Compound, Space group, Case, Functional, Remark, Result
ordered SnSe0.5S0.5, "P-1, no. 2", 4/4 superlattice, r2SCAN+rVV10, -, reciprocal of the direction-averaged inverse hole effective mass 0.148 m_e
CsKBa2Sb2, P-6m2, 2 + 2 superlattice, r²SCAN, -, "reciprocal of the direction-averaged inverse hole effective mass 0.202 m_e; G_VRH 14.52 GPa; Hill Young's modulus E_H 36.01 GPa; VRH Poisson's ratio 0.240; longitudinal sound speed in the polycrystalline material 3.013 km s⁻¹; speed of sound (shear waves, polycrystal) 1.763 km s⁻¹"
Ag2InGaO4, "P2/c, no. 13", 2/2 superlattice, r²SCAN, doubtful, reciprocal of the direction-averaged inverse hole effective mass 0.770 m_e
GeZrO3, "R3m, no. 160", -, GGA-PBEsol, doubtful, reciprocal of the direction-averaged inverse hole effective mass 1.419 m_e
Mg2PN3, Cmc21, -, GGA-PBEsol, -, reciprocal of the direction-averaged inverse hole effective mass 1.155 m_e
Cs2BiSbS4, "R3m, no. 160", 1/1 superlattice, r²SCAN, -, reciprocal of the direction-averaged inverse hole effective mass 1.923 m_e
ZnGePSb, "Cc, no. 9", -, GGA-PBEsol, -, reciprocal of the direction-averaged inverse hole effective mass 0.095 m_e
Cs2Au2TeSe, C2/m, 2 + 2 superlattice, HSE, -, reciprocal of the direction-averaged inverse hole effective mass 0.755 m_e
Rb2Zn2AsP, "P-3m1, no. 164", 2/2 superlattice, GGA-PBEsol, -, "reciprocal of the direction-averaged inverse hole effective mass 0.112 m_e; G_VRH 25.24 GPa; Hill Young's modulus E_H 61.75 GPa; VRH Poisson's ratio 0.223; longitudinal sound speed in the polycrystalline material 4.090 km s⁻¹; speed of sound (shear waves, polycrystal) 2.442 km s⁻¹"
BeAlGaTe4, "P1, no. 1", 2/2 superlattice, r²SCAN, -, reciprocal of the direction-averaged inverse hole effective mass 0.309 m_e
SnSeS, "Pc, no. 7", 2/2 superlattice, r²SCAN, -, reciprocal of the direction-averaged inverse hole effective mass 0.678 m_e
MgAlGaSe4, P2, 2 + 2 superlattice, SCAN, doubtful, reciprocal of the direction-averaged inverse hole effective mass 1.051 m_e